Within LAK on r2SCAN geometries, an O atom (of a hydroxyl; neighbours Ga at 1.86 Å (which has 4 O), Ga at 1.90 Å (4 O); H at 1.033 Å; 1.03 Å from the defect) at interstitial H (charge +1; as a hydroxyl; nearest metals Ga at 2.3 Å, Ga at 2.3 Å, Zn at 2.5 Å, In at 2.9 Å and In at 3.0 Å) in low-density amorphous InGaZnO4 (5.53 g/cm³) (remark: such values missed their lab check; a learned potential made the glass; includes a lasting rearrangement of the glass) is found to have a ¹⁷O quadrupole coupling constant (C_Q) of 6.64 MHz and a quadrupolar asymmetry parameter η_Q of 0.12.